Formula; Symmetry; System; Method; Result
Co5Ag3; P3m1; -; PBEsol; bulk modulus 170 GPa
CrB-type YGe; -; (1 1 0) face, 3.9 Å thick film; optB88-vdW; work function 2.95 eV